Simulation summary

r2SCAN ΔSCF on r2SCAN+rVV10 geometries predicts that a surface Hf atom (bonded to 6 O, and to F of the adsorbate; 1.5 Å below the adsorbate-free surface's top heavy atom; one of 3 alike) beside the adsorbed product of the step O-H* + MoF6 → O-MoF5* + HF on hydroxylated (1̄11) face of monoclinic-phase HfO₂ bearing 2.3 terminal and 2.3 bridging OH groups per square nanometer (coverage 0.76 per nm²) (remark: its lab check passed, but had no case like this; its calibration, in a metal, may not carry over; the product may have lower forms; less sure for a transition metal in a compound) has a binding energy E_b of the hafnium 4f7/2 level with respect to the vacuum level of the surface without adsorbates (calibrated to one measured line) of 21.67 eV.